formula; space group; system; method; remark; result
ordered In0.75Al0.25As; P-43m; ruthenium substituting for aluminum, ordered alloy; DD-RSH-CAM; -; "dNN(Ru–As) at q = 0 2.39 Å; Ru dopant offset from the lattice site at q = 0 0.11 Å; dNN(Ru–As) at q = -1 2.43 Å; Ru dopant offset from the lattice site at q = -1 0.01 Å"
bare Ru(0001); -; "reaction Ru(tmm)(CO)3 → Ru(tmm)(CO)2* + CO* (Ru(tmm)(CO)3 = tricarbonyl(trimethylenemethane)ruthenium) at a full inhibitor layer of butanethiol (bound by BuSH → C4H9S* + ½ H2; 5.7 per nm²), 1.57 nm² cell, gas at 10 Pa"; transition-state theory on optB88-vdW//r²SCAN+rVV10; "not checked against measurements; from a constrained structure, not a true saddle; the final products' energy is unknown; the inhibitors move aside, over an unknown barrier; the top may be a constrained point on the way into the layer; with estimated vibrations"; "log10(net TOF / s⁻¹) at 150 °C, without competing reactions -53.0; log10(net TOF / s⁻¹) at 250 °C, without competing reactions -43.1; log10(net TOF / s⁻¹) at 350 °C, without competing reactions -36.3"
6R-calcium disilicide; R-3m; -; RPBE; not checked against measurements; "dimensionless electron–phonon coupling λel-ph 0.210; electron–phonon transport coupling parameter λtr for current along a 0.227; λtr,c 0.141; logarithmic average phonon frequency ω_log 21.7 meV"
an isolated pair of neutral Ti and Cu atoms; -; lowest electronic state found, spin-unrestricted; scalar-relativistic r²SCAN; -; "net number of unpaired electrons at 1.1 Å 3; net number of unpaired electrons at 1.2 Å 3; net number of unpaired electrons at 1.3 Å 3; net number of unpaired electrons at 1.4 Å 3; net number of unpaired electrons at 1.5 Å 3; net number of unpaired electrons at 1.6 Å 3"